{"compound": "CaAuIn5", "space_group": "P4/mmm, no. 123", "method": "r²SCAN", "field gradient Vzz (Ca) [×10²¹ V/m²]": 0.32, "field gradient's asymmetry (Ca)": 0.00, "quadrupole coupling size (Ca) [MHz]": 0.316, "highest NQR line (Ca) [MHz]": 0.068}
{"compound": "CeTi4S8", "space_group": "R-3m, no. 166", "method": "HSE", "calculated band gap [eV]": 0.22}
{"compound": "RbCuCl3", "space_group": "P63/mmc", "method": "r2SCAN+rVV10", "energy of formation [eV per atom]": -1.41}
{"compound": "Cu(NH3)2CO3", "space_group": "P21/c, no. 14", "method": "HSE", "sizes of the largest moments within atomic spheres (Cu) [μB]": 0.71}
{"compound": "C15H17NO", "space_group": "P21", "method": "r2SCAN+rVV10 shifted to the HSE06 gap", "refractive index at long wavelengths": 1.70, "electronic permittivity": 2.89, "refractive index at 589 nm": 1.73, "birefringence at long wavelengths": 0.120, "birefringence at 589 nm": 0.135, "Abbe number": 33}
{"compound": "ScRh2IrB", "space_group": "P4/mmm, no. 123", "method": "r²SCAN", "absorption of a small sphere in water (400 to 700 nm) [μm²/μm³]": 9.2, "absorption of a small sphere in water (700 to 1350 nm) [μm²/μm³]": 3.6}
{"compound": "RbSc5Se8", "space_group": "C2/m, no. 12", "method": "r2SCAN+rVV10", "energy of formation [eV per atom]": -1.96}
{"compound": "AgVTeO5", "space_group": "P21/c, no. 14", "method": "r2SCAN shifted to the HSE06 gap", "refractive index at long wavelengths": 2.18, "electronic permittivity": 4.75, "refractive index at 589 nm": 2.26, "birefringence at long wavelengths": 0.133, "birefringence at 589 nm": 0.150, "Abbe number": 20}
{"compound": "La2Ir2In", "space_group": "C2/c, no. 15", "method": "r²SCAN", "interband ε2 (3 eV)": 16, "interband ε2 (5 eV)": 7.8}
{"compound": "BaBe2(BO3)F3", "space_group": "P63, no. 173", "method": "r²SCAN", "bulk over shear modulus": 1.55, "longitudinal sound speed [km/s]": 5.84, "transverse sound speed [km/s]": 3.44, "mean sound speed [km/s]": 3.81, "Debye temperature [K]": 499, "minimum lattice thermal conductivity [W/(m K)]": 1.4}
{"compound": "Nb6PdSn", "space_group": "Cmmm", "method": "r²SCAN", "elastic constant (C11) [GPa]": 233, "elastic constant (C12) [GPa]": 155, "elastic constant (C13) [GPa]": 153, "elastic constant (C22) [GPa]": 243, "elastic constant (C23) [GPa]": 142, "elastic constant (C33) [GPa]": 237}
{"compound": "C15H14BrN", "space_group": "Cc", "method": "r2SCAN+rVV10", "electrons per atom (filled shells, Br 4p)": 5.0, "band centre from the valence band top (filled shells, Br 4p) [eV]": -2.77}
{"compound": "LiPtCl4", "space_group": "C2/c, no. 15", "method": "r2SCAN+rVV10", "nearest neighbours (Pt–Cl) [Å]": 2.33, "nearest neighbours (Li–Cl) [Å]": 2.51}
{"compound": "U2SnS6", "space_group": "C2/m, no. 12", "method": "HSE", "calculated least direct gap [eV]": 1.55}
{"compound": "Y7Co2Te2", "space_group": "Imm2", "method": "r²SCAN", "shear modulus [GPa]": 33.9, "Young's modulus [GPa]": 85.2, "Poisson ratio": 0.26, "density [g/cm³]": 5.60, "hydrostatic bulk modulus [GPa]": 58.4, "universal anisotropy index": 0.09}
{"compound": "Y3Sb2As", "space_group": "P-3m1", "method": "r2SCAN+rVV10", "mean Bader basin volume (Y) [Å³]": 16.4, "mean Bader basin volume (Sb) [Å³]": 41.0, "mean Bader basin volume (As) [Å³]": 35.3}